Simulation summary

compound  space group  system  theory  remark  formation energy E_f [eV]
InGa3AlSb5  Imm2  neutral vacancy on the Sb sublattice (V_Sb) (site 3 of 5), 30-atom cell, from the pure elements  GGA-PBE  -  2.8
GaAlP2  R3m  neutral Ga-on-Al antisite (site 1 of 2), under -2.4% of biaxial strain in the (0001) plane ({111} on the underlying cubic axes), 32-atom cell, from the pure elements  MACE-MPA-0 (machine-learned potential)  -  0.4
LiGaS2  R3m  neutral Ga vacancy, 28-atom cell, from the pure elements  GGA-PBE  -  4.3
herzenbergite (tin monosulfide)  -  neutral Li interstitial defect (Li_i), 32-atom cell, S-rich  DFT-LDA  doubtful: it includes the strain energy of another functional's geometry  -0.7
Cu2As  P4/nmm  neutral interstitial Cu (Cu_i), 24-atom cell, Cu-rich  PET-OMat-S (machine-learned potential)  -  0.7
Sc2GaAlO6  R3  neutral Ga-on-Sc antisite defect (Ga_Sc) (site 1 of 2), 40-atom cell, from the pure elements  r2SCAN meta-GGA  doubtful: it includes the strain energy of another functional's geometry  4.2
LaLuCO  R3m  neutral vacancy on the La sublattice (V_La), 28-atom cell, from the pure elements  PET-OMat-S (machine-learned potential)  -  4.6
CuAl7  P2/m  neutral vacancy on the Al sublattice (V_Al) (site 4 of 5), 32-atom cell, Al-rich  GGA-PBEsol  -  0.7